formula, functional, remark, thermochemical threshold Eth(0 K) [eV]
gas-phase dissociative electron attachment e⁻ + Zr(iPr)Cl3 → ZrCl3 + iPr⁻, ωB97M-V//ωB97X-D3(BJ), not checked against measurements, 2.94
gas-phase ion-pair formation e⁻ + MoO(NMe2) → MoO⁺ + NMe2⁻ + e⁻, B2GP-PLYP-D3(BJ)//ωB97X-D3(BJ), not checked against measurements; a ground state's spin is unsure, 10.70
the gas-phase dissociative electron attachment e⁻ + SiEtF → SiEt⁻ + F, PBE0-D3(BJ)//ωB97X-D3(BJ), not checked against measurements, 5.13
the gas-phase dissociative electron attachment e⁻ + LaI2(OH) → LaI(OH) + I⁻, CCSD(T)//ωB97X-D3(BJ), not checked against measurements, 0.95
the gas-phase dissociative electron attachment e⁻ + GaBr3 → GaBr2 + Br⁻, ωB97M-V//ωB97X-D3(BJ), not checked against measurements, 0.16
gas-phase ion-pair formation e⁻ + CoCp(CO)(NH3) → CoCp(CO)⁻ + NH3⁺ + e⁻, r2SCAN-D4//ωB97X-D3(BJ), not checked against measurements; a ground state's spin is unsure, 9.40
the gas-phase dissociative electron attachment e⁻ + GeMe3Cl → GeMe3 + Cl⁻, PBE0-D3(BJ)//ωB97X-D3(BJ), not checked against measurements, 0.93
gas-phase dissociative ionization e⁻ + BH2(vinyl) → BH2 + C2H3⁺ + 2 e⁻, CCSD(T)//ωB97X-D3(BJ), not checked against measurements, 13.60